Computed values

crystal, symmetry, case, functional, result, measured
CrN (chromium(III) nitride), P6₃/mmc, spin polarization neglected, PBE, crystallographic density Dx 6.76 g/cm^3; cohesive energy per atom 5.20 eV/atom; total DOS at the Fermi energy 0.75 per eV per atom, "CrN (NaCl type, Fm-3m): cohesive energy 5.14 eV per atom; CrN (fcc, Fm-3m): density 6.12 g/cm³"
Zr₂IBrCl₂, Pm, -, r2SCAN+rVV10, crystallographic density Dx 5.11 g/cm^3; energy relative to competing phases 26 meV/atom; cohesive energy per atom 4.56 eV/atom, -
ScOBr, Pmmn, -, rev-vdW-DF2, crystallographic density Dx 3.84 g/cm^3; energy relative to competing phases -34 meV/atom, -
Ca3ZnN4, P4/nmm, -, r2SCAN, crystallographic density Dx 3.39 g/cm^3; energy relative to competing phases 52 meV/atom; cohesive energy per atom 4.09 eV/atom; total DOS at the Fermi energy 0.13 per eV per atom, -
Ti₆SnBi, Pm3̄, spin polarization neglected, PBE, crystallographic density Dx 6.94 g/cm^3; cohesive energy per atom 4.88 eV/atom; total DOS at the Fermi energy 1.91 per eV per atom, -
H₂Cl₂O₅, P1, -, r2SCAN, crystallographic density Dx 1.93 g/cm^3; energy relative to competing phases 179 meV/atom; cohesive energy per atom 2.59 eV/atom, -
MnO(OH) (manganese(III) oxide hydroxide), Cm, -, r2SCAN+U+rVV10, crystallographic density Dx 3.98 g/cm^3, "MnO(OH) (manganite, P21/c): density 4.33 g/cm³ (from specific gravity)"
FeIBr₂, C2/c, -, r2SCAN, crystallographic density Dx 4.99 g/cm^3; cohesive energy per atom 2.62 eV/atom, -